PdGeBi (space group C2/m, #12) by LDA (remark: doubtful: it includes the strain energy of another functional's geometry) → formation enthalpy -0.18 eV/atom